DFT results

When substitutional O at a top-layer Sc site of the Sc-terminated ScSi(010) surface (axes c < a < b, O relaxes off the site) is calculated with BEEF-vdW on rescaled rev-vdW-DF2 geometries (remark: the same calculation in rev-vdW-DF2 missed its lab check on pure metals; run without spin, though it may be magnetic; metastable, as the impurity lies lower away from the site), the substitution energy of O for Sc (O referenced to gas-phase H2O minus H2, Sc to solid Sc) is 1.25 eV and the E_seg (vs. equivalent site 4.8 Å deep, negative when this site is preferred) is -1.12 eV.

We ran BEEF-vdW on rescaled rev-vdW-DF2 geometries on Mg in place of one Ni atom 0.5 Å below the Ni/Si-terminated NiSi(111) surface (axes b < a < c) (remark: the same calculation in rev-vdW-DF2 missed its lab check on pure metals; a host atom moved far off its site) and found that its E_f(Mg_Ni) vs. solid Mg and FM bulk Ni is 0.32 eV and its E_seg (vs. equivalent site 4.0 Å deep, negative when this site is preferred) is -2.09 eV.

We ran r2SCAN+rVV10 on rescaled rev-vdW-DF2 geometries on Ti replacing one Ni atom at a depth of 0.7 Å in Ni-terminated δ-Ni2Si(100) (unit cell with b < a < c) (remark: the same calculation in rev-vdW-DF2 missed its lab check on pure metals; the clean slab may be magnetic; a host atom moved far off its site) and found that its E_f(Ti_Ni) vs. solid Ti and FM bulk Ni is 0.51 eV.

When B in place of one Si atom 0.6 Å below the Si-terminated hexagonal MoSi2(10-11) surface is calculated with RPBE on rescaled rev-vdW-DF2 geometries (remark: the same calculation in rev-vdW-DF2 missed its lab check on pure metals), the substitution energy of B for Si (B referenced to gas-phase BH3 minus 3/2 H2, Si to solid Si) is 0.44 eV and the E_seg (vs. equivalent site 4.5 Å deep, negative when this site is preferred) is -0.18 eV.

When I in place of one Si atom in the top plane of the Si-terminated C49-TiSi2(021) surface (axes a < c < b, I relaxes off the site) is calculated with BEEF-vdW on rescaled rev-vdW-DF2 geometries (remark: the same calculation in rev-vdW-DF2 missed its lab check on pure metals; the real surface would probably be partly covered by its own adatoms), the formation energy of substitutional I on the Si site relative to HI(g) − 1/2 H2(g) and Si(s) is -1.62 eV and the E_seg (vs. equivalent site 5.4 Å deep, negative when this site is preferred) is -5.34 eV.

We ran rev-vdW-DF2 on Rh(100) with one Rh atom 1.8 Å below the surface replaced by Cl (remark: this method missed its lab check on pure metals; metastable, as the impurity lies over 1 eV lower away from the site) and found that its formation energy of substitutional Cl on the Rh site relative to HCl(g) − 1/2 H2(g) and Rh(s) is 3.55 eV and its E_seg (vs. equivalent site 3.7 Å deep, negative when this site is preferred) is 0.18 eV.

When Mo(111) with one Mo atom 0.7 Å below the surface replaced by Pt is calculated with rev-vdW-DF2 (remark: this method missed its lab check on pure metals), the E_sub (Pt replacing Mo, solid Pt and Mo as references) is -0.57 eV and the E_seg (vs. equivalent site 5.2 Å deep, negative when this site is preferred) is -1.06 eV.

We ran RPBE on rescaled rev-vdW-DF2 geometries on Ir(211) (stepped surface) with Mo on one top-plane Ir site (remark: the same calculation in rev-vdW-DF2 missed its lab check on pure metals) and found that its E_sub (Mo replacing Ir, solid Mo and Ir as references) is -0.47 eV and its E_seg (vs. equivalent site 4.6 Å deep, negative when this site is preferred) is 0.61 eV.

We ran BEEF-vdW on rescaled rev-vdW-DF2 geometries on I_Ru in RuSi(110) (CsCl type, Ru/Si termination, depth 4.2 Å) (remark: the same calculation in rev-vdW-DF2 missed its lab check on pure metals) and found that its formation energy of substitutional I on the Ru site relative to HI(g) − 1/2 H2(g) and Ru(s) is 7.64 eV.

We ran r2SCAN+rVV10 on rescaled rev-vdW-DF2 geometries on Ru(0001) with one Ru atom 4.2 Å below the surface replaced by Br (remark: the same calculation in rev-vdW-DF2 missed its lab check on pure metals) and found that its formation energy of substitutional Br on the Ru site relative to HBr(g) − 1/2 H2(g) and Ru(s) is 4.54 eV.

We ran r2SCAN+rVV10 on rescaled rev-vdW-DF2 geometries on Ir in place of one Al atom 2.1 Å below the Al/Ni-terminated NiAl(110) surface (remark: the same calculation in rev-vdW-DF2 missed its lab check on pure metals) and found that its E_sub (Ir replacing Al, solid Ir and Al as references) is 1.48 eV and its E_seg (vs. equivalent site 4.2 Å deep, negative when this site is preferred) is -0.04 eV.

We ran r2SCAN+rVV10 on rescaled rev-vdW-DF2 geometries on As-substituted CoSi2(111) (Si-terminated, one Si → As, site depth 4.5 Å) (remark: the same calculation in rev-vdW-DF2 missed its lab check on pure metals; the thin clean slab is slightly more stable with its upper planes slid) and found that its substitution energy of As for Si (As referenced to gas-phase AsH3 minus 3/2 H2, Si to solid Si) is 0.12 eV and its E_seg (vs. equivalent site 6.1 Å deep, negative when this site is preferred) is 0.01 eV.

When copper substituting for a single rhodium atom 3.3 Å beneath the silicon-terminated (011) surface of RhSi in the MnP structure (unit cell with b < a < c) is calculated with RPBE on rescaled rev-vdW-DF2 geometries (remark: the same calculation in rev-vdW-DF2 missed its lab check on pure metals), the E_sub (Cu replacing Rh, solid Cu and Rh as references) is 1.47 eV.

When a single Si-for-Sc substitution 4.9 Å under the mixed Al–Sc termination of Al3Sc(111) is calculated with rev-vdW-DF2 (remark: this method missed its lab check on pure metals), the E_sub (Si replacing Sc, solid Si and Sc as references) is 3.10 eV.

When Si substituting for one Al atom at a depth of 4.2 Å in Al/Ru-terminated RuAl(110) is calculated with BEEF-vdW on rescaled rev-vdW-DF2 geometries (remark: the same calculation in rev-vdW-DF2 missed its lab check on pure metals), the E_sub (Si replacing Al, solid Si and Al as references) is -0.33 eV.

We ran RPBE on rescaled rev-vdW-DF2 geometries on Sb in place of one Cu atom in the top plane of the Cu(111) surface (remark: the same calculation in rev-vdW-DF2 missed its lab check on pure metals) and found that its substitution energy of Sb for Cu (Sb referenced to gas-phase SbH3 minus 3/2 H2, Cu to solid Cu) is -1.89 eV and its E_seg (vs. equivalent site 4.1 Å deep, negative when this site is preferred) is -1.50 eV.